Computed values

Within SOGGA, InGa5P4As2 (space group Cm) is found to have a computed band gap E_g of 0.8 eV.
TaRu5Si4 (space group P4/mmm) was studied in SG4, where its computed band gap E_g equals 0.0 eV.
the Sr2Ag6Sn (10-10) surface (space group P-3m1) (10.3 Å film) was studied in HSE, where its computed band gap E_g equals 0.0 eV.
A film with its surfaces parallel to the (110) planes of WRu3Al2 (about 8 Å thick ({110} on the underlying cubic axes), with Ga for the outermost Al) was studied in LDA, where its computed band gap E_g equals 0.0 eV.
the TiTaMo2 (001) surface (space group Cmcm) (4.5 Å film) was studied in HSE12, where its computed band gap E_g equals 0.0 eV.
Within r²SCAN+SOC, the (10-10) surface of Co2AuCuSn4 (space group P-3m1) (10.5 Å film) is found to have a computed band gap E_g of 0.0 eV.
Within rMS-RPBEl, a film with its surfaces parallel to the (0001) planes of Al (about 14 Å thick, with Ag for the outermost Al) is found to have a computed band gap E_g of 0.0 eV.
The (100) surface of Sr2Sc2Bi2S (space group I4/mmm) (9.7 Å film) was studied in HSE, where its computed band gap E_g equals 0.0 eV.